DFT results

RuPtP8F24 (100) (space group #5)
functional: r²SCAN+rVV10
remark: perhaps lowered by a distortion
surface formation energy: 0.1 J/m^2